formula	space group	case	method	result
Ir$_{3}$Nb	Pm-3m, No. 221	lattice fixed to that of HfIr$_{3}$	DFT (PBEsol)	density of electronic states g(E) within roughly 0.2 eV on either side of the Fermi level 0.411 states/eV per atom; ⟨v$_{F}$⟩ 5.890 10⁵ m/s
BC$_{2}$Sc$_{2}$	I4/mmm, No. 139	-	r2SCAN meta-GGA	density of electronic states g(E) within roughly 0.2 eV on either side of the Fermi level 0.349 states/eV per atom; unscreened plasma energy averaged over polarisation directions 3.859 eV; basal-plane Drude plasma energy ħω_p 2.941 eV; bare c-axis plasma frequency ω$_{p}$,c 5.232 eV; directionally averaged resistivity–mean free path product 15.66 10⁻¹⁶ Ω m²; in-plane ρλ product 20.69 10⁻¹⁶ Ω m²
cubic H$_{2}$Lu	-	ε$_{biax}$ = +2.25% in the (001) plane	r2SCAN meta-GGA	density of electronic states g(E) within roughly 0.2 eV on either side of the Fermi level 0.185 states/eV per atom; ⟨v$_{F}$⟩ 7.593 10⁵ m/s; unscreened plasma energy averaged over polarisation directions 5.196 eV; basal-plane Drude plasma energy ħω_p 5.228 eV; bare c-axis plasma frequency ω$_{p}$,c 5.131 eV; directionally averaged resistivity–mean free path product 14.16 10⁻¹⁶ Ω m²
C15 Al$_{2}$Sc	-	-	vdW-DF2	density of electronic states g(E) within roughly 0.2 eV on either side of the Fermi level 0.613 states/eV per atom